Calculated properties

Compound  Symmetry  Case  expt.  Functional  Remark  Result
PtCoSe4  P2/m  -  -  r²SCAN+rVV10  -  layer spacing in the crystal 5.01 Å; shortest contact between layers 3.17 Å
Al2MgSiN4  I-42m  -  -  r²SCAN with HSE06 band edges  -  p type limit above valence band 1.95 eV; n type limit below conduction band 0.00 eV
C4H8Li2O8  P-1  missing oxygen atom, Wyck. 2i, x/a = 0.47, y/b = 0.02, z/c = 0.72  -  r²SCAN+rVV10 with HSE06 band edges  further charges may be stable  transition level above valence band (+2/+1) 0.40 eV; transition level below conduction band (+2/+1) 6.05 eV; transition level above valence band (+1/0) 0.80 eV; transition level below conduction band (+1/0) 5.65 eV
FeV3Ti2  R-3m  neutral missing titanium atom, Ti-rich growth conditions  -  r²SCAN  ends as V on Ti's site beside a vacancy of V  formation energy 3.1 eV
Ca3SrTe4 (221) surface  Cmmm  SrCaTe2-terminated, with Ca2Te2 beneath, from the bulk band edges  -  r²SCAN+rVV10  -  electron affinity 2.7 eV
rhombohedral AlLaO3  R-3c  missing lanthanum atom next to a hydrogen interstitial defect  -  HSE06  the host may rearrange around v_La–H_i(0)  binding energy (positive if they attract) (between neutral defects) 6.59 eV
chalcopyrite MgGeP2  -  Ge–Mg exchange defect, charge: 0  -  r²SCAN  -  energy to exchange two nearby atoms 1.52 eV
rhombohedral YOF  R-3m  interstitial Y  -  HSE06  -  emission width at 300 K (hole capture at charge +2) 0.61 eV
CdSiAsP  Cc  missing arsenic atom, under the most favorable growth conditions for the defect  -  r²SCAN with HSE06 band edges  -  formation energy with Fermi level in mid gap 2.36 eV
SrGe2B2O8 (001) surface  Pnma  SrO3-terminated, with 2 B beneath, from the bulk band edges  -  r²SCAN  -  ionization potential 7.2 eV
Zn3TeS2  Cc  tellurium self-interstitial, under the most favorable growth conditions for the defect  -  r²SCAN with HSE06 band edges  -  formation energy with Fermi level in mid gap 3.22 eV
tetragonal Er2Ge2O7  -  missing oxygen atom, Wyckoff position 8b at (0.03, 0.08, 0.87)  -  r²SCAN with HSE06 band edges  further charges may be stable  zero phonon line (hole capture at charge +1) 3.02 eV; relaxation energy (hole capture at charge +1) 2.39 eV; mean phonon energy (hole capture at charge +1) 30 meV; lower bound on the Huang Rhys factor (hole capture at charge +1) 79.8; classical barrier to nonradiative capture (hole capture at charge +1) 0.04 eV
Al2SiTe  I-42d  missing silicon atom  -  r²SCAN+rVV10 with HSE06 band edges  further charges may be stable  zero phonon line (hole capture at charge -1) 1.13 eV; relaxation energy (hole capture at charge -1) 0.43 eV; mean phonon energy (hole capture at charge -1) 19 meV; lower bound on the Huang Rhys factor (hole capture at charge -1) 22.4; classical barrier to nonradiative capture (hole capture at charge -1) 0.29 eV; emission peak if radiative (hole capture at charge -1) 0.70 eV
Sc2ZnS4 thiospinel  -  substitutional fluorine impurity at the sulfur site  -  r²SCAN with HSE06 band edges  -  transition level above valence band (+1/0) 1.55 eV; transition level below conduction band (+1/0) 0.02 eV
AlBeLa3S7  P63  missing beryllium atom, under the most favorable growth conditions for the defect  -  r²SCAN with HSE06 band edges  further charges may be stable  formation energy with Fermi level at valence band top (charge +4) -0.65 eV; formation energy with Fermi level at valence band top (charge +3) 0.28 eV; formation energy with Fermi level at valence band top (charge +2) 0.43 eV; formation energy with Fermi level at valence band top (charge +1) 1.55 eV; formation energy with Fermi level at valence band top (charge 0) 2.12 eV; formation energy with Fermi level at valence band top (charge -2) 4.44 eV
Ti7HfN8 (111) surface  Fm-3m  terminated by a half layer of Ti, with 4 N beneath  -  r²SCAN  -  mean surface energy 3.21 J/m²; mean tensile surface stress averaged over directions -0.6 N/m
Zn2InTaN4  Pmn21  (010) surface, ending in Zn2N2 over InTaN  -  r²SCAN  -  filled surface states above valence top 0.14 eV; tensile surface stress averaged over directions -1.0 N/m
In3Ir  Pnma  neutral missing iridium atom, Ir-rich growth conditions  -  r²SCAN  -  unrelaxed formation energy 1.72 eV; change of net moment 0.0 μB
ScNdSb (101) surface  I4/mmm  terminated by a half layer of Nd, with Sb beneath  -  r²SCAN+rVV10  -  work function 3.4 eV
Gd2BiO2  I4/mmm  dilute Ca solute  -  r²SCAN  it replaces Gd  heat of solution at saturation 0.27 eV; change of volume 4.5 Å³ per solute atom
Zn(N3)2  P21/c  (011) surface, ending in N (out of 3 N) over N, N, 2 N (out of 3 N) and N, from the bulk band edges  -  HSE06  -  electron affinity 3.0 eV
MgO  Fm-3m  substitutional gallium impurity at the magnesium site next to a missing oxygen atom  -  HSE06  -  binding energy (positive if they attract) (Ga_Mg(+1) + v_O(+2) → Ga_Mg–v_O(+3)) -0.74 eV; binding energy (positive if they attract) (Ga_Mg(+1) + v_O(+1) → Ga_Mg–v_O(+2)) -0.28 eV; binding energy (positive if they attract) (Ga_Mg(+1) + v_O(0) → Ga_Mg–v_O(+1)) 0.79 eV; binding energy (positive if they attract) (Ga_Mg(0) + v_O(0) → Ga_Mg–v_O(0)) 1.19 eV; binding energy (positive if they attract) (Ga_Mg(-1) + v_O(0) → Ga_Mg–v_O(-1)) 0.78 eV
Y5ScMg4  P4/mmm  (101) surface, ending in YMg over YMg and YSc  -  r²SCAN  -  work function 3.2 eV
B4 ZnO  -  substitutional silver impurity at the zinc site next to a missing oxygen atom  -  HSE06  -  binding energy (positive if they attract) (Fermi level at the valence band's top) 0.58 eV; binding energy (positive if they attract) (Fermi level at mid-gap) 1.75 eV; binding energy (positive if they attract) (Fermi level at the conduction band's bottom) 1.73 eV; binding energy (positive if they attract) (between neutral defects) 2.21 eV
4H-Ge (0001) surface  P63/mmc  Ge-terminated, with Ge, pattern: 2 of 2 that end so beneath  Ge (Fd-3m): surface energy 1.06 J/m² ({111} implied)  r²SCAN  -  surface energy 1.4 J/m2
LiEu2IrO6  P21/c  (001) surface, ending in 2 O over LiIr  -  r²SCAN  -  work function 5.9 eV
In8RhLa2  P4/mmm  In–Rh exchange defect, charge: 0  -  r²SCAN  -  energy to exchange two nearby atoms 2.47 eV
c-Si  -  gallium on a lattice site next to a sodium interstitial defect  -  HSE06  shallow levels aren't counted  only stable charge 0 e
Cu2Bi2O2TeSe (102) surface  P4mm  O-terminated, with Cu and Te beneath and, on the other side, Cu-terminated, with O and Se beneath  -  r²SCAN  -  mean surface energy 0.39 J/m²; mean tensile surface stress averaged over directions 0.1 N/m
CsSbH2Cl8  P-1  missing hydrogen atom, host decomposition products as atomic reservoirs  -  r²SCAN+rVV10 with HSE06 band edges  -  formation energy with Fermi level at valence band top (charge +1) -0.05 eV; formation energy with Fermi level at valence band top (charge 0) 1.47 eV; formation energy with Fermi level at valence band top (charge -1) 3.70 eV
FeSn2  I4/mcm  (100) surface, ending in Sn over Fe  -  r²SCAN  -  moment within spheres of topmost atoms (Fe) 2.49 μB
anatase TiO2  I41/amd  missing titanium atom  -  HSE06  shallow levels aren't counted  lowest stable charge -4 e